Simulation summary

When Ba2CuTeS5 [Cmc2_1, #36] is calculated with r2SCAN+rVV10, the VB1–VB2 splitting in the spin channel of the VBM is 0.00 eV.

We ran r2SCAN on Cr3Al [Immm, #71] and found that its VB1–VB2 splitting in the spin channel of the VBM is 0.34 eV.

We ran r2SCAN+U on AgMn3(H2AsO4)(AsO4)2 [C2/c] and found that its VB1–VB2 splitting in the spin channel of the VBM is 0.03 eV.

When Fr2U2S5 [Cmce] is calculated with r2SCAN+rVV10, the VB1–VB2 splitting in the spin channel of the VBM is 0.05 eV.

We ran r2SCAN on Th3NpN6 [R-3, #148] and found that its VB1–VB2 splitting in the spin channel of the VBM is 0.07 eV and its energy distance to the opposite-spin VBM is 0.03 eV.

We ran r2SCAN+rVV10 on Ag2PdAuCl6 [P1, #1] and found that its VB1–VB2 splitting in the spin channel of the VBM is 0.23 eV.

When BaGdCuSe3 [Cmcm] is calculated with r2SCAN+rVV10, the VB1–VB2 splitting in the spin channel of the VBM is 0.02 eV.

When Tl2VBr2Cl4 [Immm, #71] is calculated with r2SCAN+U+rVV10, the VB1–VB2 splitting in the spin channel of the VBM is 0.10 eV.

We ran r2SCAN+rVV10 on Ag2CuBr4 [I-42m, #121] and found that its VB1–VB2 splitting in the spin channel of the VBM is 0.13 eV.

We ran r2SCAN on RbK2PuF6 [P2_1/c, #14] and found that its VB1–VB2 splitting in the spin channel of the VBM is 0.00 eV.

When Rb4CoO4 [P-1] is calculated with r2SCAN+U, the VB1–VB2 splitting in the spin channel of the VBM is 0.00 eV.

We ran r2SCAN on KTlTcF6 [P-31c] and found that its VB1–VB2 splitting in the spin channel of the VBM is 0.00 eV.

When Na3Mg2UTe6 [C2/m] is calculated with r2SCAN+rVV10, the VB1–VB2 splitting in the spin channel of the VBM is 0.07 eV.

When dibarium ferrite (Ba2Fe2O5) [Imma, #74] is calculated with r2SCAN+U, the VB1–VB2 splitting in the spin channel of the VBM is 0.00 eV.

When Sr2CoN2 [C2/m, #12] is calculated with r2SCAN, the VB1–VB2 splitting in the spin channel of the VBM is 0.08 eV.

When Rb2OsBr5Cl [I4mm, #107] is calculated with r2SCAN+rVV10, the VB1–VB2 splitting in the spin channel of the VBM is 0.43 eV.